At the optB88-vdW level, Ru substituting for Rh (11-fold site) in ScRh6P4 in P-6 (1 in 18) (remark: doubtful: it includes the strain energy of another functional's geometry) shows an energy of substitution of 0.2 eV.

At the PBEsol level, Ti substituting for Sc (14-fold site) in Mg4Sc3Ag in P4/mmm (1 in 12) shows an energy of substitution of 0.7 eV.

At the r2SCAN+rVV10 level, cobalt on the copper site in CuInTe$_2$ in I$\bar{4}$2d, tetragonal (1 in 8) (remark: doubtful) shows an energy of substitution of 0.9 eV.

At the PBEsol level, aluminum on the gallium site in Mg$_2$Pt$_3$Ga$_2$ in R$\bar{3}$m, rhombohedral (1 in 14) shows an energy of substitution of -0.6 eV.

According to SCAN+rVV10, lead on the bismuth site in BiIn$_3$Se$_6$ in P2$_1$/m, monoclinic (1 in 4) (remark: doubtful: it includes the strain energy of another functional's geometry) has an energy of substitution of 0.4 eV.

According to HSE06, niobium on the scandium site in zircon ScVO$_4$ (1 in 6) has an energy of substitution of 4.3 eV.

According to r2SCAN, aluminum on the zinc site in ordered Cd$_{0.25}$Hg$_{0.5}$Zn$_{0.25}$S in R3m, rhombohedral (1 in 4) has an energy of substitution of 0.1 eV.

According to LDA, Ga substituting for Si in Mn5Si3-type Zr5Si3 in P63/mcm (1 in 12) (remark: doubtful: it includes the strain energy of another functional's geometry) has an energy of substitution of 0.8 eV.

At the rev-vdW-DF2 level, scandium on the copper site in stannite-type Cu$_2$CdSnSe$_4$ (1 in 10) (remark: doubtful: it includes the strain energy of another functional's geometry) shows an energy of substitution of -2.0 eV.

According to BEEF-vdW, zinc on the gallium site (next to 4 Sb) in Ga$_6$AsSb$_5$ in C2, monoclinic (1 in 24) (remark: doubtful: it includes the strain energy of another functional's geometry) has an energy of substitution of 0.4 eV.

According to MACE-MPA-0 (machine-learned potential), N substituting for O (site 8 of 8) in HfTiSi2O8 in Pm (1 in 32) has an energy of substitution of 4.6 eV.

According to LDA, fluorine on the oxygen site (3-fold site) in CaH$_2$PbO$_2$Br$_2$ in Cm, monoclinic (1 in 8) (remark: doubtful: it includes the strain energy of another functional's geometry) has an energy of substitution of 1.8 eV.

According to HSE06+D3(BJ), vanadium on the silicon site in CdI2-type SiS$_2$ (1 in 9) (remark: doubtful: it includes the strain energy of another functional's geometry) has an energy of substitution of -0.2 eV.

At the TM level, tantalum on the niobium site in Nb$_2$In in I4/mmm, tetragonal (1 in 18) (remark: doubtful: it includes the strain energy of another functional's geometry) shows an energy of substitution of 0.2 eV.

According to PBEsol, nickel on the calcium site in CaAl$_2$O$_4$ in P2$_1$/m, monoclinic (1 in 4) has an energy of substitution of 6.6 eV.

At the PBEsol level, Ge substituting for Al (site 5 of 5) in Ag3Al5 in P4mm (1 in 20) shows an energy of substitution of 0.5 eV.

According to HSE06, tin on the aluminum site (site 7 of 8) in ordered AlP$_{0.125}$As$_{0.375}$Sb$_{0.5}$ in Pm, monoclinic (1 in 16) has an energy of substitution of 1.6 eV.

At the PET-OMAD-S+D3(BJ) (machine-learned potential) level, antimony on the tellurium site in Cu$_2$CdSiS$_2$Te$_2$ in C2, monoclinic (1 in 8) shows an energy of substitution of 0.8 eV.

According to PBEsol, gold on the silver site in AgGa$_6$Sn in P4/mmm, tetragonal (1 in 4) has an energy of substitution of -0.3 eV.

According to PET-OMat-S (machine-learned potential), hafnium on the titanium site (site 1 of 3) in Ti$_4$Ni$_3$ in R$\bar{3}$, rhombohedral (1 in 16) has an energy of substitution of 0.6 eV.

At the HSE06 level, Mg substituting for Pb in galena (PbS) in Fm-3m (1 in 16) shows an energy of substitution of -1.4 eV.

At the PET-MAD-S 1.6 (machine-learned potential) level, Pb substituting for V (7-fold site) in V5Se4 in I4/m (1 in 15) shows an energy of substitution of 3.0 eV.

At the r2SCAN level, potassium on the rubidium site in Cs$_2$RbAlCl$_6$ in Fm$\bar{3}$m, cubic (1 in 4) shows an energy of substitution of -0.1 eV.

According to SCAN+rVV10, antimony on the arsenic site (5-fold site) in ordered Hf$_{0.5}$Zr$_{0.5}$GeAs in P4mm, tetragonal (1 in 8) has an energy of substitution of 0.7 eV.